C in Fd-3m, Cr on C's site, charge -1, spin 1/2, about D2d symmetry, nucleus: C with 4 C at 1.54 to 1.56 Å, 2.96 Å from the atom with the most spin, mean of 4 alike | HSE06 | isotropic ¹³C hyperfine coupling a 0.00 MHz | axial ¹³C hyperfine coupling b (A∥ = a + 2b) 0.87 MHz | net spin on the atom (in its Voronoi cell) 0.001 electrons | net p spin on the atom (in its PAW sphere) -0.001 electrons
clean Si(001)-(2×1) surface, band of the antisymmetric deformation of GeH3 bonded to Si (2 modes per cell) at the reacting site after the step GeH4(g) → GeH3* + H* (at the two atoms of one dimer (bare Si and bare Sn)), in-plane cell area of 2.4 nm² | rev-vdW-DF2 (remark: the product may have lower forms) | harmonic wavenumber (intensity-weighted mean) 844 cm-1